Relaxed structures from a DFT study of the aqueous cleavage of the In-N bond of [In(OH)3-NH2]⁻ (a cluster model of InN in an alkali) by HF; 3 further explicit waters

They can include metastable forms and fragments. Learned potentials proposed many of the starting structures.

The products' complex (1 F, 12 H, 1 In, 1 N and 6 O atoms, charge -1, singlet), relaxed in B3LYP-D4 in a continuum of water:
21
pbc="F F F"
O 1.46 -1.193 0.264
In -0.6 -1.587 0.233
O 2.032 0.975 1.667
O -1.931 -0.039 0.713
N 0.453 1.694 -1.751
F -0.518 -2.339 2.206
O -1.345 -3.329 -0.633
O -0.569 -0.741 -1.921
O -0.466 2.181 1.257
H 1.834 0.133 1.152
H 2.204 0.682 2.574
H -1.461 -0.675 -2.296
H 1.776 -1.031 -0.638
H 0.188 2.058 -0.829
H 1.475 1.673 -1.785
H -1.497 -3.984 0.064
H -1.023 1.378 1.068
H 0.419 1.809 1.469
H -0.192 0.224 -1.903
H 0.146 2.374 -2.45
H -2.385 -0.263 1.539
